Calculated properties

According to HSE06, trigonal Li$_3$Zr$_6$Cl$_{11}$ (space group P-3m1) has a calculated E$_{gap}$ of 0.93 eV.
According to r²SCAN, hexagonal LiEuSb (space group P6$_3$/mmc) has a G-modulus of 32 GPa and an E of 74 GPa.
According to PBE, ahrensite (iron orthosilicate) has a maximum on-site magnetic moment of 3.42 Bohr magnetons, a saturation magnetic polarisation J$_s$ of 1.33 T, a magnitude of the spin polarisation P at the Fermi energy of 100 % and an energy of the lowest non-ferromagnetic order relative to the ferromagnetic state of 73 meV per magnetic atom. In the lab, Fe2SiO4 (Pnma) shows an ordered moment of 4 μB (for Fe, 4.2 K, Fe II site).
At the PBE level, BaMgAu (space group Pnma) shows a G-modulus of 10 GPa and an E of 26 GPa.